According to DFT (r2SCAN), monoclinic Ir2Al8Si (space group #12) has an E_f of -0.49 eV atom⁻¹.